Simulation summary

formula  space group  method  r2SCAN gap with the coupling [eV]
monoclinic Sr3Be2O5  P21/c  r2SCAN with spin–orbit coupling  4.54
Ca2YNbO6  Pc  r2SCAN with spin–orbit coupling  4.28
LiScI4  C2/m  r2SCAN with spin–orbit coupling  1.52
trigonal Cr2ZrO8  P-3m1  r2SCAN with spin–orbit coupling  2.28
Ba2AgAs  R-3m  r2SCAN with spin–orbit coupling  0.84
trigonal Pb3P6O6N8  P-3  r2SCAN with spin–orbit coupling  2.81
triclinic C16H20O2S  P-1  r2SCAN with spin–orbit coupling  3.88
monoclinic ordered Cs1.5Na0.5AuAs  Pm  r2SCAN with spin–orbit coupling  0.96
C18H24F12N8NiP2  P-1  r2SCAN with spin–orbit coupling  2.88
monoclinic C6H6AgBF4N4  Pc  r2SCAN with spin–orbit coupling  3.65
tetragonal CaPb2Cl6  P42/mnm  r2SCAN with spin–orbit coupling  3.27
Cs2RbCd2Br7  I4/mmm  r2SCAN with spin–orbit coupling  2.09
monoclinic NaSr4Sb3O12  P21/c  r2SCAN with spin–orbit coupling  3.06
tetragonal C2H10Cl2N2Pt  P4/mnc  r2SCAN with spin–orbit coupling  0.75
rhombohedral RbAgPb2Br6  R3  r2SCAN with spin–orbit coupling  2.00
trigonal CsMgAsCl6  P312  r2SCAN with spin–orbit coupling  3.79